Calculations on orthorhombic strontium hafnium oxide (space group Pnma, orthorhombic) with r²SCAN, of the electrons alone yield an optical refractive index of 2.020 and a birefringence Δn of 0.009. Calculations on RhPSe (space group P213) with r²SCAN, of the electrons alone, at long wavelengths yield an optical refractive index of 4.179 and a birefringence Δn of 0.000. Calculations on FGaO₄S (space group Cm, monoclinic) with r²SCAN, of the electrons alone, at long wavelengths yield an optical refractive index of 1.577 and a birefringence Δn of 0.094. With r²SCAN, of the electrons alone, at long wavelengths, we obtain for AgCN (space group R3m) an optical refractive index of 1.829 and a birefringence Δn of 0.384. In experiments on it, the refractive index is 1.685 (at 589 nm, in the basal plane, 298 K). With r²SCAN, of the electrons alone, at long wavelengths, we obtain for F₂O₅Si₃ (space group Ama2, orthorhombic) an optical refractive index of 1.272 and a birefringence Δn of 0.031. Calculations on AlOCl (aluminum oxide chloride) (space group Pmmn, orthorhombic) with r²SCAN, of the electrons alone, at long wavelengths yield an optical refractive index of 1.712 and a birefringence Δn of 0.124. Calculations on Li2FeO3 (space group Cc) with PBEsol+U, of the electrons alone, at long wavelengths yield an optical refractive index of 3.440 and a birefringence Δn of 1.274. With r²SCAN, of the electrons alone, we obtain for InO₃Sc (space group R-3, rhombohedral) an optical refractive index of 2.079 and a birefringence Δn of 0.061. Calculations on HfMnO₃ (space group R3c, rhombohedral) with PBEsol+U, of the electrons alone, at long wavelengths yield an optical refractive index of 2.184 and a birefringence Δn of 0.039. Calculations on HfO₄Ra₂ (space group I4/mmm, tetragonal) with r²SCAN, of the electrons alone, at long wavelengths yield an optical refractive index of 2.025 and a birefringence Δn of 0.001. With r²SCAN, of the electrons alone, we obtain for GeLiP (space group P6₃mc, hexagonal) an optical refractive index of 3.220 and a birefringence Δn of 0.594. Calculations on Hf₂O₆RaSr (space group Pmma, orthorhombic) with r²SCAN, of the electrons alone yield an optical refractive index of 2.061 and a birefringence Δn of 0.009. With r²SCAN, of the electrons alone, at long wavelengths, we obtain for Ba₂HfO₄ (space group I4/mmm, tetragonal) an optical refractive index of 2.018 and a birefringence Δn of 0.026.